First-principles data

According to PBEsol, the Cs_Ba defect in barium chromium sulfide Ba₃Cr₂S₆ (space group #167) (sublattice concentration 1/12) (remark: not the ground state) has an energy of substitution of 2.60 eV.